Simulation summary

DFT (r2SCAN) gives VCoCuGa (space group F-43m) an energy separation to the next valence band of the same spin of 0.46 eV.
r2SCAN+rVV10 predicts that TlCdPS4 (space group P2_1/m, #11) has an electric field gradient Vzz at Tl of 6.76 ×10²¹ V/m², a Tl quadrupolar asymmetry parameter ηQ of 0.00, an electric field gradient Vzz at Cd of -6.92 ×10²¹ V/m², a Cd quadrupolar asymmetry parameter ηQ of 0.54, an electric field gradient Vzz at P of -0.65 ×10²¹ V/m² and a P quadrupolar asymmetry parameter ηQ of 0.97.
DFT (r2SCAN) predicts that Ba2PdCu2 (space group C2/m, #12) has a computed band gap of 0.00 eV.
DFT (r2SCAN) gives CaHf2Rh3 (space group P4/mmm, #123) a cell volume per atom of 18.4 Å3/atom.
DFT (r2SCAN) gives Zr2B (space group Cmcm, #63) an average Bader volume of Zr of 19.2 Å3 and an average Bader volume of B of 12.2 Å3.
DFT (r2SCAN) gives MnCoPdAl (space group F-43m, #216) a reflectance at 450 nm of 43 %, a reflectance at 550 nm of 52 %, a reflectance at 633 nm of 51 % and a reflectance at 650 nm of 49 %.
DFT (r2SCAN) predicts that Au4GaSnSb2 (space group I4/mmm, #139) has an imaginary part of the dielectric constant due to interband transitions at 0.5 eV of 142, an imaginary part of the dielectric constant due to interband transitions at 0.75 eV of 49, an imaginary part of the dielectric constant due to interband transitions at 1 eV of 30, an imaginary part of the dielectric constant due to interband transitions at 1.25 eV of 29, an imaginary part of the dielectric constant due to interband transitions at 1.5 eV of 26 and an imaginary part of the dielectric constant due to interband transitions at 2 eV of 24.
DFT (r2SCAN) gives SrPd4Sn4 (space group I4/m, #87) an imaginary part of the dielectric constant due to interband transitions at 0.5 eV of 20, an imaginary part of the dielectric constant due to interband transitions at 0.75 eV of 15, an imaginary part of the dielectric constant due to interband transitions at 1 eV of 17, an imaginary part of the dielectric constant due to interband transitions at 1.25 eV of 23, an imaginary part of the dielectric constant due to interband transitions at 1.5 eV of 26 and an imaginary part of the dielectric constant due to interband transitions at 2 eV of 32.